Formula; Symmetry; Functional; Remark; Mixing energy relative to MgHgSi₂As₄ and MgZnSi₂As₄ in the Ama2 structure [meV atom⁻¹]
Mg₂ZnHgSi₄As₈; Pm; HSE; doubtful: it includes the strain energy of another functional's geometry; 2.526